1. tetragonal MnInAlSe$_{4}$ (I$\bar{4}$, #82): r²SCAN+rVV10 K/G 2.10, compressional wave velocity 3.62 km/s, S-wave velocity V$_{S}$ 1.95 km/s, average sound velocity 2.18 km/s, Debye characteristic temperature 218 K, κ$_{min}$ 0.47 W/m-K